KCr3O8 (C2/m)
functional: r2SCAN+U
net spin moment: 0.00 μB per atom

MgFe2O4 (Cmcm)
functional: r2SCAN+U
net spin moment: 0.00 μB per atom
observed: MgFe2O4 (spinel, Fd-3m): saturation moment per atom = 0.157 μB (extrapolated to 0 K)

gillespite I (BaFeSi4O10)
functional: r2SCAN+U
net spin moment: 0.25 μB per atom

Ba2MoF8 (C2/m)
functional: r2SCAN+U
net spin moment: 0.18 μB per atom

CrTiTaO6 (P42nm)
functional: r2SCAN+U
net spin moment: 0.00 μB per atom

CuCoF6 (P-1)
functional: r2SCAN+U
net spin moment: 0.25 μB per atom

Cs2NaVCl6 (Fm-3m)
functional: r2SCAN+U+rVV10
net spin moment: 0.20 μB per atom

K2CoSe2 (Ibam)
functional: r2SCAN+rVV10
net spin moment: 0.00 μB per atom

K2Ni2Se5 (C2/c)
functional: r2SCAN+rVV10
net spin moment: 0.00 μB per atom

Ba3NiO4 (R-3)
functional: r2SCAN+U
net spin moment: 0.00 μB per atom

Fe-langasite Sr3Fe3TaSi2O14
functional: r2SCAN+U
net spin moment: 0.22 μB per atom

U20Si16C3 (P6/mmm)
functional: DFT (r2SCAN)
net spin moment: 0.86 μB per atom